According to PW91, RuRhAl2 (space group P4/mmm) has a calculated band gap of 0.0 eV. According to r2SCAN meta-GGA, AlPO4 (space group I-4, no. 82) (-0.75% biaxial strain in the (001) plane) (remark: doubtful) has a hole mass (harmonic mean over directions) of 4.800 m_e. At the DFT (PBEsol) level, Hf2ZrGeO8 (space group Pmm2, no. 25) shows a formation energy of -3.0 eV per atom. At the SevenNet-0 (machine-learned potential) level, ZrV2N3 (space group I4/mmm, no. 139) shows a formation energy of -1.2 eV per atom. At the DFT (PBE) level, TiNbCN (space group P4/mmm, no. 123) (on the lattice of ZrNbCN) shows a density of states within about 0.2 eV of the Fermi level of 0.442 states/eV per atom and a mean Fermi velocity of 6.484 10⁵ m/s. At the r2SCAN meta-GGA level, Rb2Co2As2O7 (space group Imm2, no. 44) shows a largest spin moment on one atom of 2.870 μB. At the DFT (PBEsol) level, BaSrNiWO6 (space group F-43m) (-1.6% uniaxial strain along [001]) shows a largest spin moment on one atom of 1.575 μB, an energy relative to the unstrained cell of 2.058 meV/atom and a uniaxial stress, positive in tension of -3.190 GPa. According to PET-MAD-S 1.6 (machine-learned potential), Ca3BeF8 (space group Cmmm, no. 65) (remark: without LO-TO splitting) has a highest zone-center phonon of 456 cm⁻¹. At the LDA (VWN) level, an isolated sheet of VSe2 shows a magnetic moment of 0.3 μB per atom. At the r2SCAN meta-GGA level, RbFeW2O8 (space group P-3m1, no. 164) shows a magnetic moment of 0.0 μB per atom. According to DFT (PBE), CsCl-type NiMn has a magnetic moment of 2.2 μB per atom. At the PBE+D3(BJ) level, HfSe2 (space group Pa-3) shows a shear modulus (Hill average) of 32.38 GPa, a Young's modulus (Hill average) of 87.01 GPa and an energy relative to the octahedral (1T) structure of 290.6 meV/atom.